formula; symmetry; case; method; remark; result; experimental value
GaGeMn; P4/nmm, tetragonal; (001) biaxial strain, ε∥ = +2%, ε⊥ = 0; SOGGA; -; "average DOS within approximately ±0.2 eV of the Fermi level 0.737 states/eV per atom; spin polarisation in the vicinity of the Fermi level -46.54 %; highest spin magnetic moment among all atomic sites 1.810 μ_B"; unstrained GaGeMn (Cu2Sb type, P4/nmm): ordered moment = 1.66 μB (for Mn, M(I) site)
In2NiYb; Cmcm, orthorhombic; uniaxially strained by -3% along [010]; DFT-PBEsol; -; "average DOS within approximately ±0.2 eV of the Fermi level 2.048 states/eV per atom; total energy per atom referenced to zero strain 4.392 meV atom⁻¹; uniaxial stress (tension positive) -2.585 GPa"; -
LaFeSi; P4/nmm; -1.5% biaxial strain in the (100) plane; optB88-vdW; -; "average DOS within approximately ±0.2 eV of the Fermi level 0.928 states/eV per atom; total energy per atom referenced to zero strain 4.311 meV atom⁻¹; average in-plane stress (σxx + σyy)/2 (tensile > 0) -2.329 GPa"; -
MnPtCoAl; F-43m; -; DFT (r2SCAN); -; "average DOS within approximately ±0.2 eV of the Fermi level 0.215 states/eV per atom; average band velocity magnitude at EF 7.762 10⁵ m/s; spin polarisation in the vicinity of the Fermi level 70.48 %; GH 88.29 GPa; VRH-averaged elastic modulus E 228.6 GPa; C11 253.1 GPa"; -
Ru3Ta; Pm-3m, cubic; at the lattice parameters of VRu3; r²SCAN+SOC; -; "average DOS within approximately ±0.2 eV of the Fermi level 0.937 states/eV per atom; average band velocity magnitude at EF 5.558 10⁵ m/s"; -
Ag; Fm-3m, cubic; +0.75% isotropic strain within the (111) plane; DFT-PBEsol; -; "average DOS within approximately ±0.2 eV of the Fermi level 0.264 states/eV per atom; average band velocity magnitude at EF 14.17 10⁵ m/s"; -
Mo2W; P-1, triclinic; at p = 15 GPa; WC; -; average DOS within approximately ±0.2 eV of the Fermi level 0.565 states/eV per atom; -
MnNi2Ta; P4/mmm, tetragonal; -; DFT (LDA); -; "average DOS within approximately ±0.2 eV of the Fermi level 0.612 states/eV per atom; average band velocity magnitude at EF 3.326 10⁵ m/s; spin polarisation in the vicinity of the Fermi level -46.00 %; highest spin magnetic moment among all atomic sites 1.685 μ_B"; -
Zn4Cu3; I4/mmm; -; DFT-PBEsol; -; average DOS within approximately ±0.2 eV of the Fermi level 0.225 states/eV per atom; -
GeNi2PtSc4; R-3m, rhombohedral; -; DFT-PBEsol; -; "average DOS within approximately ±0.2 eV of the Fermi level 0.694 states/eV per atom; GH 41.93 GPa; VRH-averaged elastic modulus E 112.8 GPa; C11 183.1 GPa; C12 97.50 GPa; C13 83.02 GPa"; -
In2La; P6/mmm, hexagonal; at the lattice parameters of GdIn2; hybrid DFT (HSE06); -; "average DOS within approximately ±0.2 eV of the Fermi level 0.476 states/eV per atom; average band velocity magnitude at EF 5.723 10⁵ m/s"; -
ordered TiIn0.5Al0.5; P4/mmm, tetragonal; -1.6% isotropic strain within the (100) plane; DFT (LDA); -; "average DOS within approximately ±0.2 eV of the Fermi level 0.820 states/eV per atom; average band velocity magnitude at EF 3.076 10⁵ m/s; total energy per atom referenced to zero strain 6.247 meV atom⁻¹; average in-plane stress (σxx + σyy)/2 (tensile > 0) -3.733 GPa"; -
PtRu; Pm-3m, cubic; -; hybrid DFT (HSE06); -; "average DOS within approximately ±0.2 eV of the Fermi level 0.785 states/eV per atom; average band velocity magnitude at EF 6.835 10⁵ m/s"; -
VTaFe4; F-43m; -; DFT-PBEsol; doubtful; "average DOS within approximately ±0.2 eV of the Fermi level 1.432 states/eV per atom; spin polarisation in the vicinity of the Fermi level 0.94 %; GH 118.8 GPa; VRH-averaged elastic modulus E 299.1 GPa; C11 335.7 GPa; C12 143.1 GPa"; -
RuO2; P42/mnm; -; DFT (r2SCAN); -; average DOS within approximately ±0.2 eV of the Fermi level 0.510 states/eV per atom; -
Fe3Mn3Pt2; R-3m, rhombohedral; -; DFT (r2SCAN); not the ground state; "average DOS within approximately ±0.2 eV of the Fermi level 0.431 states/eV per atom; spin polarisation in the vicinity of the Fermi level -29.96 %; highest spin magnetic moment among all atomic sites 3.984 μ_B"; -
CaZnGe; P63/mmc; -; PBEsol+SOC; -; average DOS within approximately ±0.2 eV of the Fermi level 0.200 states/eV per atom; -
Ni6SnSr2; C2/m, monoclinic; -; MGGAC; -; average DOS within approximately ±0.2 eV of the Fermi level 0.801 states/eV per atom; -
C2NZr6; P-31m, trigonal; -; OFR2; -; average DOS within approximately ±0.2 eV of the Fermi level 0.903 states/eV per atom; -
ordered Zr0.5Ti0.5Ir3; Fm-3m, cubic; uniaxially strained by +0.8% along [001]; DFT (r2SCAN); -; "average DOS within approximately ±0.2 eV of the Fermi level 0.701 states/eV per atom; total energy per atom referenced to zero strain 0.875 meV atom⁻¹; uniaxial stress (tension positive) 2.382 GPa"; -
WC-type BRu; -; uniaxially strained by +1.6% along [11-20]; TPSS; -; "average DOS within approximately ±0.2 eV of the Fermi level 0.292 states/eV per atom; average band velocity magnitude at EF 6.384 10⁵ m/s"; -
Au2Nb3; I4/mmm, tetragonal; -; r²SCAN+SOC; -; average DOS within approximately ±0.2 eV of the Fermi level 0.674 states/eV per atom; -
CoFeMn2Ni2; P3m1, trigonal; -; DFT (r2SCAN); -; "average DOS within approximately ±0.2 eV of the Fermi level 0.658 states/eV per atom; spin polarisation in the vicinity of the Fermi level -55.65 %; highest spin magnetic moment among all atomic sites 3.627 μ_B"; -
monoclinic NbTe2; -; -; TASK; -; average DOS within approximately ±0.2 eV of the Fermi level 0.389 states/eV per atom; -
C3Ti2Zr; Immm, orthorhombic; shear strain of +1.2% between the [100] and [001] directions; DFT (r2SCAN); -; "average DOS within approximately ±0.2 eV of the Fermi level 0.133 states/eV per atom; total energy per atom referenced to zero strain 0.927 meV atom⁻¹; tangential stress 2.227 GPa"; -
Cu2LaMgSb2; P-3m1, trigonal; -; hybrid DFT (HSE06); -; average DOS within approximately ±0.2 eV of the Fermi level 0.261 states/eV per atom; -
Co2PtSi3Ti3; Cm, monoclinic; -; DFT (r2SCAN); -; average DOS within approximately ±0.2 eV of the Fermi level 0.650 states/eV per atom; -
MnPt3Ni4; P4/mmm; +1% biaxial strain in the (001) plane, other dimensions held; DFT (LDA); not the ground state; "average DOS within approximately ±0.2 eV of the Fermi level 1.637 states/eV per atom; spin polarisation in the vicinity of the Fermi level -7.48 %; highest spin magnetic moment among all atomic sites 2.916 μ_B; magnetocrystalline anisotropy energy (positive for an easy axis) 0.174 meV atom⁻¹; magnetocrystalline anisotropy constant K (K > 0 for an easy axis) 2.272 MJ/m³; μ_orb of the most magnetic element 0.012 μ_B"; -
AgCu4NiSn2; Pm, monoclinic; +2% isotropic strain within the (010) plane; BLYP; -; average DOS within approximately ±0.2 eV of the Fermi level 0.384 states/eV per atom; -
CoFeTiV; F-43m, cubic; -1.6% isotropic strain within the (001) plane; DFT-PBEsol; -; "average DOS within approximately ±0.2 eV of the Fermi level 0.990 states/eV per atom; average band velocity magnitude at EF 2.289 10⁵ m/s; spin polarisation in the vicinity of the Fermi level 51.65 %; highest spin magnetic moment among all atomic sites 1.009 μ_B; total energy per atom referenced to zero strain 6.017 meV atom⁻¹; average in-plane stress (σxx + σyy)/2 (tensile > 0) -4.446 GPa"; -
HfPSbZr; P-6m2, hexagonal; -; DFT (LDA); -; average DOS within approximately ±0.2 eV of the Fermi level 0.217 states/eV per atom; -
Ca2Pt; Fm-3m; -; PBEsol+SOC; -; average DOS within approximately ±0.2 eV of the Fermi level 0.243 states/eV per atom; -